formula, case, method, remark, "hydrogen binding energy relative to the interstitial 8.3 Å inside Si0.75Ge0.25, with the Fermi level at the valence band maximum of Si0.75Ge0.25 (positive if bound) [eV]", "E_bind(H) w.r.t. H_i 8.3 Å into Si0.75Ge0.25, positive if bound, E_F = E_midgap of Si0.75Ge0.25 [eV]"
regular Si–Si bond with an extra H near the interface of SiO2 on Si0.75Ge0.25(001) strained to the silicon lattice, at a depth of 1.6 Å in the Si0.75Ge0.25 from interface 1, r2SCAN, one site in one model; not checked against measurements, 0.41, 0.34